Calculated properties

According to LDA, Sn(Al) (site 4 of 5) in tetragonal Al5Cu2Rh5Nb2 [P4mm, #99] (dopant: Sn, 10%) (remark: doubtful: the average over energy may be far from the value at the Fermi level itself, and can even change the other way) has a DOS within ~0.4 eV of E_F of 0.439 states/eV per atom. According to HSE06+D3(BJ)-ATM, a (110) slab of chalcopyrite NaPN2 [I-42d, #122] (film 8.8 angstroms in thickness) has a conduction band minimum below the vacuum level of 1.7 eV. According to PBE+D3(BJ), a nanosheet of trigonal Hf3SeS5 [P31m, #157] (2-layer) has a conduction band minimum below the vacuum level of 5.1 eV. According to PBEsol, a (0001) slab of 4H-Ag (film 11.7 angstroms in thickness) has a DOS within ~0.2 eV of E_F of 0.286 states/eV per atom. At the PBE level, a (11-20) slab of rhombohedral NbHfC2 [R-3m, #166] (film 4.8 angstroms in thickness) shows a DOS within ~0.2 eV of E_F of 0.562 states/eV per atom. At the PBE level, Mn substituting for Sn (next to 2 Ge and 2 Si) in Sn3Si3Ge10 [Imm2] (1 in 6) (remark: doubtful: the moment doesn't fit the electron count, so bands are partly filled on this k-mesh) shows a total spin moment m_s of the cell of 3.444 μB and a max. atomic spin moment m_s of 3.348 μB. According to PBEsol, a neutral O vacancy (next to 1 Al) in In2GaAlO6 [P-6m2] (30-atom cell, from the pure elements) has a formation enthalpy of 4.7 eV. At the PBE level, a (110) slab of beta1-ZnNi (film 9.4 angstroms in thickness) (remark: doubtful: it includes the strain energy of another functional's geometry) shows a surface energy γ of 1.6 J m-2.